{"compound": "Al2Si4Se11", "space_group": "P-1", "method": "HSE06+D3", "remark": "doubtful: the result may have an error that comes from the set-up or the analysis", "mean distance from the Se site to its first shell of neighbours [Å]": 2.391}
{"compound": "trigonal La6Mn2InGaS14", "space_group": "P3", "system": "spins alternating (0001) planes", "method": "r2SCAN", "volume [Å³/atom]": 23.5}
{"compound": "monoclinic SnF4 (stannic fluoride)", "space_group": "C2/c", "system": "at 4 GPa", "method": "PET-OMat-S+D3(BJ) (machine-learned potential)", "remark": "without LO-TO splitting", "highest zone-center phonon frequency [cm-1]": 521}
{"compound": "tetragonal Ge2SiN4", "space_group": "I-42d", "system": "+2% uniaxial strain along [001], other dimensions held", "method": "PBEsol", "onset of strong absorption (10 per μm) [eV]": 4.131, "reflectance at 589 nm [%]": 17.91, "refractive index at 589 nm": 2.467, "extinction coefficient at 589 nm": 0.000, "refractive index at 193 nm": 2.783, "extinction coefficient at 193 nm": 1.117}
{"compound": "Mg3La3Pt2Pd", "space_group": "P-62m", "system": "+1% biaxial strain in the (0001) plane, other dimensions held", "method": "r2SCAN", "mean distance to the nearest neighbour [Å]": 2.943, "shortest distance from Mg to its first shell of neighbours [Å]": 2.757, "longest distance from Mg to its first shell of neighbours [Å]": 3.512}
{"compound": "Zr2GeC MAX phase", "method": "mTASK", "density of states within about 0.2 eV of the Fermi level [states/eV per atom]": 0.334}
{"compound": "orthorhombic Sc3InAl2N6", "space_group": "Amm2", "system": "+2.4% uniaxial strain along [010]", "method": "HSE06", "calculated smallest direct gap [eV]": 1.890, "energy relative to the unstrained cell [meV/atom]": 4.852, "uniaxial stress, positive in tension [GPa]": 6.024}
{"compound": "tetragonal FeSbO4 (ferric antimonate)", "space_group": "I41md", "system": "+2.4% biaxial strain in the (001) plane", "method": "PBEsol", "net magnetic moment [μB/atom]": 0.00}
{"compound": "rhombohedral Na4BaAs2", "space_group": "R-3m", "method": "HSE12", "calculated smallest direct gap [eV]": 1.413}
{"compound": "tetragonal GeSe2 (germanium(IV) selenide)", "space_group": "I-42d", "system": "+2.4% biaxial strain in the (001) plane", "method": "rVV10", "remark": "doubtful: it relaxed to a cell whose proportions differ from the given one's by over 8%", "mean electron effective mass [m_e]": 0.54}
{"compound": "Pt3Mn4", "space_group": "R3", "method": "r2SCAN", "remark": "not the ground state", "net magnetic moment [μB/atom]": 2.40}
{"compound": "Fe2CoGe", "space_group": "F-43m", "method": "LDA", "density of states within about 0.2 eV of the Fermi level [states/eV per atom]": 0.605, "mean Fermi velocity [10⁵ m/s]": 3.152, "spin polarisation near the Fermi level [%]": 7.14, "largest spin moment on one atom [μB]": 2.500}
{"compound": "tetragonal Ag9Li", "space_group": "P4/m", "method": "SevenNet-0 (machine-learned potential)", "elastic constant C44 [GPa]": 23.33, "Poisson's ratio (Hill average)": 0.404, "longitudinal speed of sound in a polycrystal [km/s]": 3.336, "transverse speed of sound in a polycrystal [km/s]": 1.340, "elastic Debye temperature [K]": 173.3}
{"compound": "trigonal HfTi2SnS8", "space_group": "P3m1", "system": "at 3 GPa", "method": "HSE06+D3", "lattice constant a [Å]": 3.479, "lattice constant c [Å]": 22.56, "density [g/cm³]": 4.559, "mean distance to the nearest neighbour [Å]": 2.461, "shortest distance from Hf to its first shell of neighbours [Å]": 2.495, "longest distance from Hf to its first shell of neighbours [Å]": 2.497}
{"compound": "Ga2Al5Sb7", "space_group": "R3m", "method": "PET-OMat-S (machine-learned potential)", "formation energy [eV/atom]": -0.14}
{"compound": "tetragonal LaAu2Zn2", "space_group": "I4/mmm", "method": "MACE-MPA-0 (machine-learned potential)", "lowest optical phonon at the zone centre (negative if imaginary) [cm⁻¹]": 49.88}
{"compound": "Ba3Nb2SnO9", "space_group": "P-3m1", "system": "-2% biaxial strain in the (10-10) plane", "method": "r2SCAN", "density of states within about 0.4 eV of the Fermi level [states/eV per atom]": 0.281, "energy relative to the unstrained cell [meV/atom]": 11.93, "mean in-plane stress, positive in tension [GPa]": -6.691}
{"compound": "SrPtP6", "space_group": "C2/m", "method": "SOGGA", "formation energy [eV/atom]": -0.43}
{"compound": "Cr3Mo3Sn2", "space_group": "R-3", "method": "PBEsol", "bulk modulus [GPa]": 224}
{"compound": "monoclinic Pt10NiPd", "space_group": "P2/m", "method": "PBEsol", "formation energy [eV/atom]": 0.02}
{"compound": "orthorhombic Mg2NbN3", "space_group": "Cmce", "method": "PET-OMat-S (machine-learned potential)", "formation energy [eV/atom]": -0.73}
{"compound": "monoclinic Ti2HfMoC4", "space_group": "C2/m", "system": "on the lattice of Ti2VMoC4", "method": "PET-OMat-S (machine-learned potential)", "shear modulus (Hill average) [GPa]": 213.1, "Young's modulus (Hill average) [GPa]": 539.0, "Poisson's ratio (Hill average)": 0.265, "longitudinal speed of sound in a polycrystal [km/s]": 8.714, "transverse speed of sound in a polycrystal [km/s]": 4.929, "elastic Debye temperature [K]": 760.2}
{"compound": "rhombohedral NpIr2", "space_group": "R-3m", "method": "r2SCAN", "formation energy [eV/atom]": -0.74}
{"compound": "NbRuIrCu", "space_group": "Pmmm", "system": "+2.4% biaxial strain in the (001) plane, other dimensions held", "method": "WC", "density of states within about 0.2 eV of the Fermi level [states/eV per atom]": 0.959, "mean Fermi velocity [10⁵ m/s]": 2.784}